Simulation summary

compound & space group & theory & modulus of rigidity (G) [GPa] & Young's modulus [GPa] & transverse contraction ratio & volumetric mass density [g/cm3] & bulk modulus (K) [GPa] & universal anisotropy index (5G_V/GR + KV/KR − 6) & observed \\
\hline
Ge₂Hf₃Ni₄Si₂ & Immm & DFT-r2SCAN & 112 & 278 & 0.24 & 10.3 & 180 & 0.09 & - \\
CrI2 & C2/m & r2SCAN+U+rVV10 & 10.0 & 25.3 & 0.26 & 5.02 & 15.4 & 1.9 & density 5.196 g/cm³ (monoclinic) \\
EuIn₂P₂ & P6₃/mmc & r2SCAN+rVV10 & 37.1 & 92.5 & 0.25 & 5.84 & 60.6 & 0.03 & density 5.799 g/cm³ (hexagonal, single crystal, 90 K, X-ray density from lattice parameters) \\
Pd₃Y₇ & P6₃mc & DFT-r2SCAN & 18.9 & 51.2 & 0.35 & 5.76 & 57.7 & 0.13 & - \\
Fe₆GaIr & R-3m & DFT-r2SCAN & 69.4 & 184 & 0.33 & 9.91 & 180 & 3.1 & - \\
AlCaPt₂ & Pmmn & DFT-r2SCAN & 28.0 & 74.4 & 0.33 & 9.41 & 69.6 & 1.3 & - \\
AuBaSi₃Sr & Fmmm & DFT-r2SCAN & 46.9 & 113 & 0.21 & 5.61 & 63.6 & 0.47 & - \\
Al₂Cl₈Co & C2/c & r2SCAN+U+rVV10 & 7.5 & 18.9 & 0.25 & 2.42 & 11.6 & 2.0 & - \\
La₂O₇SbY & Imma & DFT-r2SCAN & 81.7 & 209 & 0.28 & 6.19 & 155 & 0.10 & - \\
Nb3Ni2Si & Fd-3m & DFT-r2SCAN & 64.1 & 174 & 0.35 & 8.12 & 199 & 0.64 & - \\
GdGe₂MnO₇ & Cmme & r2SCAN+U & 72.0 & 186 & 0.29 & 6.17 & 147 & 0.25 & - \\
AgBa₂In & P2₁/m & DFT-r2SCAN & 9.4 & 24.9 & 0.32 & 5.29 & 23.2 & 0.49 & - \\